Calculations on Cl2 F5 Fr3 Hg2 (I4/mmm) with r²SCAN+rVV10 shifted to the HSE06 gap yield a direct absorption edge (α = 1 μm⁻¹) of 4.12 eV, a calculated optical absorption onset relative to Eg of 1.18 eV, a direct absorption edge (α = 10 μm⁻¹) of 4.67 eV, an absorption coefficient at 589 nm from direct transitions of 0.00 per μm and a photovoltaic efficiency limit of a 0.5 μm film from direct optical transitions of 0.1 %. Calculations on Mg14 Ni1 O16 V1 (Pmmm) with r²SCAN+U shifted to the HSE06 gap yield a direct absorption edge (α = 1 μm⁻¹) of 2.88 eV, a calculated optical absorption onset relative to Eg of 0.08 eV, a direct absorption edge (α = 10 μm⁻¹) of 5.60 eV, an absorption coefficient at 589 nm from direct transitions of 0.00 per μm and a photovoltaic efficiency limit of a 0.5 μm film from direct optical transitions of 1.1 %. Calculations on Br6 Hg1 Th1 Tl2 (R3) with r²SCAN shifted to the HSE06 gap+SOC yield a direct absorption edge (α = 1 μm⁻¹) of 3.80 eV, a calculated optical absorption onset relative to Eg of 0.08 eV, a direct absorption edge (α = 10 μm⁻¹) of 3.98 eV, an absorption coefficient at 589 nm from direct transitions of 0.00 per μm and a photovoltaic efficiency limit of a 0.5 μm film from direct optical transitions of 0.2 %. Calculations on Cl5 K3 Mn1 (I4/mcm) with r²SCAN+U+rVV10 shifted to the HSE06 gap yield a direct absorption edge (α = 1 μm⁻¹) of 5.74 eV, a calculated optical absorption onset relative to Eg of 0.08 eV, a direct absorption edge (α = 10 μm⁻¹) of 6.00 eV, an absorption coefficient at 589 nm from direct transitions of 0.00 per μm and a photovoltaic efficiency limit of a 0.5 μm film from direct optical transitions of 0.0 %. Calculations on Br4 Cd1 Rb1 Tl1 (P2_1/m) with r²SCAN+rVV10 shifted to the HSE06 gap yield a direct absorption edge (α = 1 μm⁻¹) of 4.64 eV, a calculated optical absorption onset relative to Eg of 0.20 eV, a direct absorption edge (α = 10 μm⁻¹) of 4.85 eV, an absorption coefficient at 589 nm from direct transitions of 0.00 per μm and a photovoltaic efficiency limit of a 0.5 μm film from direct optical transitions of 0.0 %. With r²SCAN shifted to the HSE06 gap, we obtain for Ga2 Ge2 O7 (P2_1/c) a direct absorption edge (α = 1 μm⁻¹) of 4.78 eV, a calculated optical absorption onset relative to Eg of 0.23 eV, a direct absorption edge (α = 10 μm⁻¹) of 5.77 eV, an absorption coefficient at 589 nm from direct transitions of 0.00 per μm and a photovoltaic efficiency limit of a 0.5 μm film from direct optical transitions of 0.0 %. With r²SCAN shifted to the HSE06 gap, we obtain for Ca1 O7 Si2 Zr1 (C2) a direct absorption edge (α = 1 μm⁻¹) of 6.72 eV, a calculated optical absorption onset relative to Eg of 0.13 eV, a direct absorption edge (α = 10 μm⁻¹) of 6.98 eV, an absorption coefficient at 589 nm from direct transitions of 0.00 per μm and a photovoltaic efficiency limit of a 0.5 μm film from direct optical transitions of 0.0 %. With r²SCAN shifted to the HSE06 gap, we obtain for BaTiF6 (R-3m) a direct absorption edge (α = 1 μm⁻¹) of 6.92 eV, a calculated optical absorption onset relative to Eg of 0.20 eV, a direct absorption edge (α = 10 μm⁻¹) of 7.13 eV, an absorption coefficient at 589 nm from direct transitions of 0.00 per μm and a photovoltaic efficiency limit of a 0.5 μm film from direct optical transitions of 0.0 %. With r²SCAN+rVV10 shifted to the HSE06 gap, we obtain for Ba4 O1 Se3 (Pmm2) a direct absorption edge (α = 1 μm⁻¹) of 2.98 eV, a calculated optical absorption onset relative to Eg of 0.23 eV, a direct absorption edge (α = 10 μm⁻¹) of 3.48 eV, an absorption coefficient at 589 nm from direct transitions of 0.00 per μm and a photovoltaic efficiency limit of a 0.5 μm film from direct optical transitions of 4.8 %. With r²SCAN shifted to the HSE06 gap, we obtain for Ge1 Na1 S7 Sm3 (P6_3) (remark: 4f levels left out) a direct absorption edge (α = 1 μm⁻¹) of 3.40 eV, a calculated optical absorption onset relative to Eg of 0.38 eV, a direct absorption edge (α = 10 μm⁻¹) of 3.66 eV, an absorption coefficient at 589 nm from direct transitions of 0.00 per μm and a photovoltaic efficiency limit of a 0.5 μm film from direct optical transitions of 1.8 %. With r²SCAN+U shifted to the HSE06 gap, we obtain for BiCrO3 (Pnma) a direct absorption edge (α = 1 μm⁻¹) of 3.63 eV, a calculated optical absorption onset relative to Eg of 0.33 eV, a direct absorption edge (α = 10 μm⁻¹) of 3.87 eV, an absorption coefficient at 589 nm from direct transitions of 0.00 per μm and a photovoltaic efficiency limit of a 0.5 μm film from direct optical transitions of 0.7 %. Calculations on Bi1 O4 V1 (Cmcm) with r²SCAN shifted to the HSE06 gap yield a direct absorption edge (α = 1 μm⁻¹) of 3.51 eV, a calculated optical absorption onset relative to Eg of 0.30 eV, a direct absorption edge (α = 10 μm⁻¹) of 3.82 eV, an absorption coefficient at 589 nm from direct transitions of 0.00 per μm and a photovoltaic efficiency limit of a 0.5 μm film from direct optical transitions of 1.2 %. With r²SCAN shifted to the HSE06 gap, we obtain for Hg2 Li2 O6 Te1 (C2/m) a direct absorption edge (α = 1 μm⁻¹) of 3.75 eV, a calculated optical absorption onset relative to Eg of 0.46 eV, a direct absorption edge (α = 10 μm⁻¹) of 4.49 eV, an absorption coefficient at 589 nm from direct transitions of 0.00 per μm and a photovoltaic efficiency limit of a 0.5 μm film from direct optical transitions of 0.3 %. Calculations on Cr1 O5 Sr3 (I4/mcm) with r²SCAN+U shifted to the HSE06 gap yield a direct absorption edge (α = 1 μm⁻¹) of 3.50 eV, a calculated optical absorption onset relative to Eg of 0.18 eV, a direct absorption edge (α = 10 μm⁻¹) of 3.64 eV, an absorption coefficient at 589 nm from direct transitions of 0.00 per μm and a photovoltaic efficiency limit of a 0.5 μm film from direct optical transitions of 1.0 %. Calculations on Cd1 Np1 O6 V1 (C2/c) with r²SCAN shifted to the HSE06 gap yield a direct absorption edge (α = 1 μm⁻¹) of 3.02 eV, a calculated optical absorption onset relative to Eg of 0.13 eV, a direct absorption edge (α = 10 μm⁻¹) of 3.60 eV, an absorption coefficient at 589 nm from direct transitions of 0.00 per μm and a photovoltaic efficiency limit of a 0.5 μm film from direct optical transitions of 4.1 %. With r²SCAN shifted to the HSE06 gap, we obtain for C1 Na2 O7 Si1 Sn1 (P2_1/m) a direct absorption edge (α = 1 μm⁻¹) of 6.17 eV, a calculated optical absorption onset relative to Eg of 0.94 eV, a direct absorption edge (α = 10 μm⁻¹) of 6.82 eV, an absorption coefficient at 589 nm from direct transitions of 0.00 per μm and a photovoltaic efficiency limit of a 0.5 μm film from direct optical transitions of 0.0 %.